Calculated properties

When Cs₂WBr₂Cl₄ (I4/mmm, tetragonal) is calculated with r²SCAN+U+rVV10, the shortest W–Cl bond length is 2.39 Å, the shortest W–Br bond length is 2.59 Å and the shortest Cs–Br bond length is 3.66 Å.

When Be2MnCl6 (C2/c) is calculated with r²SCAN+U, the shortest Be–Cl bond length is 2.02 Å and the shortest Mn–Cl bond length is 2.39 Å.

We ran r2SCAN meta-GGA on Na₂PdO₂ (Cmc2₁, orthorhombic) and found that its shortest Pd–O bond length is 2.04 Å and its shortest Na–O bond length is 2.30 Å.

When CsNbS₄ (C2/c, monoclinic) is calculated with r²SCAN+rVV10, the shortest S–S distance is 2.06 Å, the shortest Nb–S bond length is 2.35 Å and the shortest Cs–S bond length is 3.50 Å.

When Y2ScZn3 (P-3m1) is calculated with r2SCAN meta-GGA, the shortest Y–Zn bond length is 2.94 Å and the shortest Sc–Zn bond length is 3.03 Å.

We ran r2SCAN meta-GGA on Y6AgS5 (C2/m) and found that its shortest Y–S bond length is 2.73 Å and its shortest Ag–Y bond length is 2.86 Å.

When C₁₃H₈Br₂INO (P1̄, triclinic) is calculated with r²SCAN+rVV10, the shortest H–O bond length is 1.02 Å, the shortest C–H bond length is 1.08 Å, the shortest C–N bond length is 1.29 Å, the shortest C–O bond length is 1.33 Å, the shortest C–C distance is 1.38 Å and the shortest C–Br bond length is 1.89 Å.

We ran r2SCAN meta-GGA on Mg₂Ni₃Ge₂ (R3m, rhombohedral) and found that its shortest Ni–Ge bond length is 2.39 Å and its shortest Mg–Ni bond length is 2.42 Å.

We ran r2SCAN meta-GGA on HfTaB₄ (P6/mmm, hexagonal) and found that its shortest B–B distance is 1.80 Å, its shortest Ta–B bond length is 2.44 Å and its shortest Hf–B bond length is 2.50 Å.

When C₁₄H₁₈N₄O₂ (P1̄, triclinic) is calculated with r²SCAN+rVV10, the shortest C–H bond length is 1.08 Å, the shortest O–N bond length is 1.23 Å and the shortest C–N bond length is 1.31 Å.

When BaAgTeCl (P4/nmm, tetragonal) is calculated with r²SCAN+rVV10, the shortest Ag–Te bond length is 2.91 Å and the shortest Ba–Cl bond length is 3.07 Å.

When Mn6FePt (P4/mmm) is calculated with r2SCAN meta-GGA, the shortest Mn–Fe bond length is 2.65 Å, the shortest Mn–Mn distance is 2.65 Å and the shortest Mn–Pt bond length is 2.65 Å.

We ran r2SCAN meta-GGA on ZrVCr (Imma, orthorhombic) and found that its shortest Cr–Cr distance is 2.55 Å, its shortest V–V distance is 2.59 Å and its shortest Zr–V bond length is 3.01 Å.

We ran r2SCAN meta-GGA on TiNiRuIr (Pmmm, orthorhombic) and found that its shortest Ni–Ir bond length is 2.63 Å and its shortest Ti–Ru bond length is 2.63 Å.

We ran r²SCAN+U on PbPuV₂O₈ (C2/m, monoclinic) and found that its shortest V–O bond length is 1.65 Å, its shortest Pu–O bond length is 2.20 Å and its shortest Pb–O bond length is 2.53 Å.

When Ta₂MnRu (P4/mmm, tetragonal) is calculated with r2SCAN meta-GGA, the shortest Ta–Mn bond length is 2.69 Å and the shortest Ta–Ru bond length is 2.69 Å.

When Li₂CaThTe₄ (P2/m, monoclinic) is calculated with r²SCAN+rVV10, the shortest Li–Te bond length is 3.00 Å, the shortest Th–Te bond length is 3.09 Å and the shortest Ca–Te bond length is 3.15 Å.

When CaHf₄Pd₅ (P4/mmm, tetragonal) is calculated with r2SCAN meta-GGA, the shortest Hf–Pd bond length is 2.74 Å and the shortest Ca–Pd bond length is 3.22 Å.

When BaLaMg₂ (P4/mmm, tetragonal) is calculated with r2SCAN meta-GGA, the shortest La–Mg bond length is 3.45 Å and the shortest Ba–Mg bond length is 3.81 Å.

We ran r2SCAN meta-GGA on La2MnPt4Si3 (P-4m2) and found that its shortest Pt–Si bond length is 2.43 Å, its shortest Mn–Pt bond length is 2.53 Å and its shortest La–Pt bond length is 3.27 Å.

When Sr2MgCl6 (P21/c) is calculated with r²SCAN+rVV10, the shortest Mg–Cl bond length is 2.44 Å and the shortest Sr–Cl bond length is 2.90 Å.

We ran r2SCAN meta-GGA on Ti₅MoIr₄ (P4/mmm, tetragonal) and found that its shortest Ti–Ir bond length is 2.65 Å and its shortest Ti–Mo bond length is 2.68 Å.

We ran r²SCAN+rVV10 on C₁₂H₁₀AgN₃O₅ (C2, monoclinic) and found that its shortest C–H bond length is 1.08 Å, its shortest C–O bond length is 1.22 Å, its shortest O–N bond length is 1.25 Å, its shortest C–N bond length is 1.34 Å, its shortest C–C distance is 1.38 Å and its shortest Ag–N bond length is 2.20 Å.

We ran r²SCAN+rVV10 on C10H18Cl2CoN6 (P-1) and found that its shortest N–H bond length is 1.02 Å, its shortest C–H bond length is 1.09 Å, its shortest C–N bond length is 1.34 Å, its shortest C–C distance is 1.39 Å, its shortest Co–N bond length is 1.97 Å and its shortest Co–Cl bond length is 2.23 Å.